Calculated properties

crystal; case; method; remark; migration energy Em at ΔV/V0 = -1.5% (hydrostatic) [eV]; migration energy Em at ΔV/V0 = +1.5% (hydrostatic) [eV]; Em at -2% biaxial (001) in-plane strain [eV]; Em at +2% biaxial (001) in-plane strain [eV]; hopping barrier at ε = -1% under uniaxial stress σ ∥ [100] [eV]; hopping barrier at ε = +1% under uniaxial stress σ ∥ [100] [eV]
sinoite (disilicon dinitride oxide); diffusion of interstitial Co, path: the lowest for long-range travel along one line, charge 0; DFT (r2SCAN); "a rival form or path lies close; the supercell may bias an open shell's anisotropy; not checked against measurements"; 0.640; 0.635; 0.630; 0.644; 0.639; 0.614